DFT results

formula  space group  theory  remark  energy relative to the composition-weighted average of BeZnTe2 and BeZnSe2 in their I-42d forms [meV per atom]
BeZnTeSe  Cc  PBEsol+D3  doubtful: it includes the strain energy of another functional's geometry  16.60